Within HSE06, ordered Mg0.5Hg0.25Zn0.25S [No. 8] ((010) biaxial strain, ε = +3%) is found to have a unit cell dimension a of 13.62 Å, a unit-cell edge length b of 3.904 Å, a c of 7.177 Å, a theoretical density of 3.913 g cm⁻³, a mean distance to the closest neighbouring atom of 2.441 Å and a shortest Zn–neighbor distance in the first coordination shell of 2.392 Å.